Computed values

At the rev-vdW-DF2 level, the band of the bend of OH bonded to La (one mode per cell) at the reacting site after the step La-O-H* + HfCl4 → La-O-HfCl3* + HCl (earlier: LaCp3 binds at O-H and loses Cp as CpH, then H2O replaces the grafted group's Cp with OH, releasing CpH (twice)) on α-cristobalite SiO2(101) with 4.9 single silanols per nm² (1.6 nm² cell) (remark: such values missed their lab check in r2SCAN+rVV10; the product may have lower forms; less sure, as it couples to atoms that were held) shows a harmonic vibrational wavenumber ν̃ of 443 cm^-1.